Calculated properties

Task: estimate the r2SCAN+rVV10 result for C12H14AgN3O3S (space group Pc, monoclinic).
Answer: silver 4d occupation number per atom 9.8, centre of gravity of the occupied Ag 4d states with respect to the top of the valence band -2.31 eV, carbon 2p occupation number per atom 2.8, centre of gravity of the occupied C 2p states with respect to the top of the valence band -5.49 eV, oxygen 2p occupation number per atom 4.9 and centre of gravity of the occupied O 2p states with respect to the top of the valence band -3.65 eV

Task: estimate the r2SCAN+rVV10 result for BiHgSrK (space group F-43m, cubic).
Answer: average Bader volume of K 20.3 Å³, average Bader volume of Sr 22.2 Å³, average Bader volume of Hg 38.4 Å³ and average Bader volume of Bi 52.9 Å³